| Compound | Symmetry | System | Theory | Remark | Ionization energy [eV] |
|---|---|---|---|---|---|
| KGeF3 | - | (100) film, about 14 Å thick (on the ordered crystal's own axes) | DFT (r2SCAN) | - | 5.4 |
| monoclinic ZrSnO4 | C2/c | (001) surface, 7.6 Å film | DFT (PBEsol) | - | 6.5 |
| Ruddlesden-Popper Sr2TiO4 | I4/mmm | (100) surface, 7.7 Å film | DFT (r2SCAN) | - | 4.1 |
| cubic Sc2CrH6 | Fm-3m | (111) surface, 15.0 Å film | DFT (r2SCAN) | - | 3.1 |
| tetragonal BaCrO4 | I4_1/amd | (110) surface, 11.1 Å film | SCAN+rVV10 | - | 7.1 |
| KBH4 | P42/nmc | (001) surface, 13.0 Å film | PBEsol+D3(BJ) | - | 6.6 |
| monoclinic InPS2Se2 | C2 | (100) surface, 8.8 Å film | HSE12s | - | 6.6 |
| monoclinic MnGeO3 | - | (001) surface, 10.3 Å film | DFT (r2SCAN) | not the ground state | 4.9 |